Calculated properties

formula	case	method	remark	reaction energy of the ligand's uptake [eV]
HfF4 (amorphous)	reaction HfCl3* + F* + SiCl4(g) → HfCl4* + SiFCl3(g) at a top Hf atom (originally bonded to 6 F), surface area of 1.39 nm² per cell	r²SCAN+rVV10	not checked against measurements; a state may be metastable; one site of one small amorphous model	0.26
fluorinated (-111) surface of monoclinic ZrO2 with 18.0 F atoms per nm²	reaction Zr(OCH3)2* + F* + CH3OH(g) → Zr(OCH3)3* + HF(g) at a top Zr atom (originally bonded to already come out onto the surface, 6.4 Å from its site, and has 6 F), rebuilt surface structure, A_cell = 1.33 nm²	r²SCAN+rVV10	not checked against measurements; includes a rearrangement of the surface; the surface has many rebuilt forms, and lower ones may exist; the surface is metastable, as it has a lower form	0.26
ScF3(100) at its fivefold site	reaction Sc* + pyridine(g) → Sc(py)* (py = pyridine) at a top Sc atom (originally bonded to 5 F), surface area of 1.62 nm² per cell	rev-vdW-DF2//r²SCAN+rVV10	not checked against measurements	-1.65
amorphous SiO2 containing 1.4 free OH per nm²	reaction Si* + Hdmae(g) → Si(dmae)* + H* (on O) (dmae = 2-dimethylaminoethoxide) at a top Si atom (originally bonded to 4 O), surface area of 1.45 nm² per cell	r²SCAN+rVV10	not checked against measurements; one patch of a glass that a learned potential made; the site is in a strained three-membered ring; the surface is metastable, as it has a lower form	-3.11